Crystal & Symmetry & Method & Atomic volume [Å³/atom] \\
\hline
Nb$_4$C$_3$Cl$_2$ & P$\bar{3}$m1 & r2SCAN+rVV10 & 14.1 \\